Ru deposition on an Ru(0001) substrate by thermal ALD with sequential exposures to Ru(PF3)5 and then O3, doses: 10 Pa for 2 s then 100 Pa for 10 s, with 5 s purges | a mean-field microkinetic model on optB88-vdW//rev-vdW-DF2 (worse than guessing on published processes) (remark: this model missed its lab check; self-limited growth, with solid RuO2 favoured) | net Ru GPC at 300 °C: 0.34 atoms/nm²